Computed values

Crystal & Space group & Case & Method & Remark & Result \\
\hline
ordered CdSe0.5Te0.5 & P-4m2, No. 115 & - & PBEsol & without LO-TO splitting & highest Γ-point phonon frequency 169 1/cm \\
Cr1 Mg3 & I4/mmm, No. 139 & - & HSE06 & - & electronic DOS in a window of about ±0.2 eV centered on the Fermi energy 0.361 states/eV per atom; spin polarization around the Fermi energy -13.40 %; largest on-site spin moment 4.376 μ_B \\
Al1 Ga4 In1 P6 & Pmm2, No. 25 & uniaxial strain ∥ [001]: +2% & PBEsol & - & cell volume per atom 21.1 Å^3/atom \\
Fe12NiPd3 & Pm-3m & - & PBEsol & - & net magnetic moment μ 2.15 μ_B/atom \\